compound	system	functional	remark	initial-state oxygen 1s core-electron binding energy minus its mean value in the film without defects [eV]	O 1s binding energy shift in the initial-state approximation, relative to the same atom without the defect [eV]
non-crystalline InGaZnO$_{4}$	O atom (bonded to 1 In, 1 Ga and 1 Zn; 3.63 Å from the defect) at interstitial H (charge -1; as H on metal; nearest metals Zn at 1.7 Å, Ga at 1.8 Å, Zn at 2.7 Å, Ga at 2.9 Å and Zn at 3.0 Å)	r2SCAN	not checked against measurements; a learned potential made the glass; usually not the lowest form at this charge; without the cell's charged background, about 0.2 eV higher per unit of positive charge; with the core hole its sign may differ	0.08	-0.10